{"compound": "bixbyite In2O3", "space_group": "Ia-3", "system": "Zn on In's site, charge +1, spin 1, on the In site with 6 O at a mean 2.19 Å, about C2 symmetry, nucleus: In with 6 O at 2.12 to 2.27 Å, 2.27 Å from the atom with the most spin, mean of 2 alike", "method": "r2SCAN on HSE06 geometries", "remark": "a lower, rearranged state exists; the isotropic part lacks core polarization", "¹¹⁵In isotropic hyperfine constant [MHz]": -27.1, "b(¹¹⁵In) (A∥ = a + 2b) [MHz]": -1.06}
{"compound": "GaInO4Zn", "space_group": "P2/m", "system": "gallium vacancy defect, Ga and Zn ordered in rows, charge 0, spin 1/2, about C1 symmetry, nucleus: In with 6 O at 2.15 to 2.22 Å, 3.88 Å from the atom with the most spin", "method": "HSE06", "remark": "the state is in doubt; the isotropic part lacks core polarization", "¹¹⁵In isotropic hyperfine constant [MHz]": -3.50, "b(¹¹⁵In) (A∥ = a + 2b) [MHz]": 0.31}
{"compound": "ZB InP", "system": "phosphorus vacancy defect, charge 0, spin 1/2, about D2d symmetry, nucleus: In with 4 P at 2.56 to 2.57 Å, 4.33 Å from the atom with the most spin, mean of 8 alike", "method": "r2SCAN on HSE06 geometries", "remark": "this charge is never the stable one; a mean over unlike nuclei or directions; the isotropic part lacks core polarization; in a test radical the isotropic part was over 25% off the all-electron value", "¹¹⁵In isotropic hyperfine constant [MHz]": 63.5, "b(¹¹⁵In) (A∥ = a + 2b) [MHz]": 4.18}